First-principles data

formula	space group	method	remark	energy of mixing from BaO and MgO in the P63/mmc structure [meV/atom]
MgBaO2	Pmma, orthorhombic	DFT-r2SCAN	doubtful: the cell and its end members may not have kept one structure	552.0